Computed values

Crystal & Symmetry & System & Theory & Volume [Å³ per atom] \\
\hline
Mg$_{7}$CuO$_{8}$ & R$\bar{3}$m, No. 166 & P = 5 GPa & r2SCAN meta-GGA & 9.0 \\
Gd$_{2}$CN$_{2}$O$_{2}$ & P$\bar{3}$m1, No. 164 & - & DFT (PBEsol) & 14.2 \\